DFT results

Crystal; Space group; Theory; Hole effective mass (harmonic mean over directions) [mₑ]
PtZnSi4N4; P4_2/mcm, tetragonal; optB86b-vdW; 1.903
YSc3Ga2N6; P2/m; r2SCAN; 0.341